DFT results

rutile GeO₂ in P4₂/mnm, No. 136, Ir_Ge, charge +1, spin 1, about D2h symmetry, nucleus: Ge with 6 O at 1.85 to 1.92 Å, 2.94 Å from the atom with the most spin, mean of 2 alike | HSE06 hybrid DFT (remark: the isotropic part lacks core polarization) | isotropic ⁷³Ge hyperfine coupling a 3.33 MHz | axial ⁷³Ge hyperfine coupling b (A∥ = a + 2b) 0.06 MHz
zinc-blende Si₀.₅Ge₀.₅ in F-43m, No. 216, (Sn_Ge–V_Si) defect complex, an ordered alloy, charge 0, spin 1, about C3v symmetry, nucleus: Ge with 4 Si at 2.40 to 2.44 Å, 4.04 Å from the atom with the most spin, mean of 3 alike | HSE06 hybrid DFT (remark: the ground state is unsure; probably depends on the cell's size; the isotropic part lacks core polarization) | isotropic ⁷³Ge hyperfine coupling a -2.53 MHz | axial ⁷³Ge hyperfine coupling b (A∥ = a + 2b) -0.67 MHz
diamond-cubic Ge in Fd-3m, Bi on Ge's site next to P on Ge's site, at the measured lattice, charge +1, spin 1/2, about Cs symmetry, nucleus: Ge with 4 Ge at 2.44 to 2.45 Å, 5.95 Å from the atom with the most spin, mean of 2 alike | r2SCAN on HSE06 geometries (remark: this charge is never the stable one; the isotropic part lacks core polarization) | isotropic ⁷³Ge hyperfine coupling a -13.6 MHz | axial ⁷³Ge hyperfine coupling b (A∥ = a + 2b) -0.40 MHz
sapphire (Al₂O₃), (Ca_Al–Ge_Al) defect complex, charge +1, spin 1/2, about C1 symmetry, nucleus: Ge with 6 O at 1.88 to 1.92 Å, part of the defect, 5.3 Å from the atom with the most spin | DD-PBE0 on HSE06 geometries (remark: the isotropic part lacks core polarization) | isotropic ⁷³Ge hyperfine coupling a 0.09 MHz | axial ⁷³Ge hyperfine coupling b (A∥ = a + 2b) -0.03 MHz
4H-SiC in P6₃mc, No. 186, (Al_Si–Ge_Si) defect complex, 4H polytype, charge 0, spin 1/2, on the hexagonal site of Si and the hexagonal site of Si, about C1 symmetry, nucleus: Ge with 4 C at 1.95 to 1.98 Å, part of the defect, 4.84 Å from the atom with the most spin | HSE06 hybrid DFT (remark: probably depends on the cell's size; the isotropic part lacks core polarization) | isotropic ⁷³Ge hyperfine coupling a 11.7 MHz | axial ⁷³Ge hyperfine coupling b (A∥ = a + 2b) -1.86 MHz